P trapped at a vacancy of Ta in hexagonal tantalum(III) nitride (P-6m2, #187) (phosphorus with 2 N in its first coordination shell) was studied in DFT (r2SCAN), where its minimum P-N distance equals 1.94 Å and its P–vacancy distance (vacancy on the nearest ideal Ta site) equals 0.47 Å.